unsupported 8-cation-layer Hf0.5Zr0.5O2 (112) slab cleaved from the tetragonal P42/nmc phase, indexed using lattice parameters 3.6, 3.6 and 5.2 Å, alternating planes of hafnium and zirconium, uptake of 3 HF per 37 Å² cell on each face
functional: r²SCAN+rVV10
remark: not checked against measurements; it may have no barrier to the lower form; rough, as the bare film leaves this phase; only metastable
energy change from the bare film (per HF taken up, negative if favorable): -2.057 eV

polar o-phase (Pca21) HfO2 (111) film with 5 layers of metal ions and vacuum on both sides, P ∥ c, 2 H2O(ads) per face, 45 Å² cell
functional: LDA on r²SCAN+rVV10 geometries
remark: the same calculation in r2SCAN+rVV10 missed its lab check; includes the effect of the field from its faces' net charge
energy change from the bare film (per H2O taken up, negative if favorable): -1.781 eV

polar o-phase (Pca21) ZrO2 (011) film with 8 layers of metal ions and vacuum on both sides, NH-for-O substitution on both sides, 1 per side per 38 Å² cell, polar c-axis, sides named by the as-cut polarization direction
functional: r²SCAN on r²SCAN+rVV10 geometries
remark: not checked against measurements; the film left that phase as it relaxed, and what it became depends on the search; rough, as the bare film leaves this phase
energy change from the bare film (per O replaced by NH, taking up NH3 and giving off H2O, negative if favorable): 1.248 eV